DFT results

formula	space group	case	method	remark	result
monoclinic AgBO<sub>2</sub>	Cc	As substituting for O (As<sub>O</sub>)	the study of a defect (r²SCAN, against HSE06's band edges, with one trapped carrier's self-interaction removed)	-	E<sub>form</sub> (mid-gap Fermi level, growth conditions favoring the defect) 7.66 eV; defect formation energy E<sub>f</sub> (most stable site, E<sub>F</sub> at mid-gap, growth conditions favoring the defect) 7.66 eV
monoclinic Tl<sub>5</sub>I<sub>2</sub>Cl<sub>3</sub>	C2/m	-	HSE	-	calculated E<sub>g</sub> (direct) 2.71 eV; calculated band gap including spin-orbit coupling 2.44 eV
La2Pd5Zn5	Pmmm	-	r²SCAN	-	net spin moment 0.0 μB/atom
rhombohedral Zr<sub>2</sub>B	R-3m	-	r²SCAN+rVV10	-	calculated E<sub>gap</sub> 0.0 eV
monoclinic LaCuS<sub>2</sub>(102)	P2<sub>1</sub>/c	-	r²SCAN	-	specific surface energy 0.5 J/m2
calcite-type GaBO<sub>3</sub>(10-14)	-	-	r²SCAN	-	r2SCAN molecular adsorption energy of H<sub>2</sub> -0.12 eV
triclinic Ag<sub>16</sub>Cu<sub>8</sub>NiO<sub>4</sub>(PO<sub>4</sub>)<sub>7</sub>	P1	-	r²SCAN	-	cell volume per atom 13 Å³/atom
tetragonal NiZr<sub>3</sub>N<sub>3</sub>	P4/mmm	-	r²SCAN	-	net spin moment 0.0 μB/atom
orthorhombic Sc<sub>2</sub>TeS<sub>2</sub>	Immm	-	r²SCAN+rVV10	no self-trapped carrier was found	self-trapping energy for holes 0.00 eV
sodalite-type Sr<sub>4</sub>Al<sub>6</sub>O<sub>12</sub>Se	-	-	TDDFT on the F centre (PBE0, in an embedded cluster)	-	TDDFT mean energy of the F-centre absorption band 2.35 eV; lowest F-center absorption energy (TDDFT) 2.351 eV; F-centre absorption band splitting by time-dependent density functional theory 0.00 eV
trigonal Cs<sub>3</sub>Bi<sub>2</sub>I<sub>6</sub>Cl<sub>3</sub>	P-3m1	-	G0W0 from r²SCAN, before the exciton	-	calculated G0W0 band gap without excitonic effects 3.44 eV
monoclinic Cs<sub>2</sub>Y<sub>2</sub>Sb<sub>2</sub>Se<sub>9</sub>	C2/m	-	r²SCAN+rVV10	-	density ρ 5.18 g/cm3; formation energy with respect to competing phases 7 meV atom⁻¹; E<sub>coh</sub> 3.88 eV per atom
triclinic Na<sub>6</sub>U<sub>2</sub>Mo<sub>4</sub>O<sub>21</sub>	P-1	-	r²SCAN	-	modulus of rigidity (G) 21 GPa; Young's modulus (Y) 54 GPa
rhombohedral Mg<sub>4</sub>ZnSe<sub>5</sub>	R3m	-	r²SCAN	-	optical dielectric constant calculated with r2SCAN 4.64
TbNi2Al	P63/mmc, hexagonal	(10-12) slab, no spin	r²SCAN	-	specific surface energy 1.6 J/m2
Cu2Zn	P-3m1	-	r²SCAN	-	density ρ 8.77 g/cm3; formation energy with respect to competing phases 50 meV atom⁻¹; E<sub>coh</sub> 3.12 eV per atom; DOS at the Fermi level 0.26 per eV per atom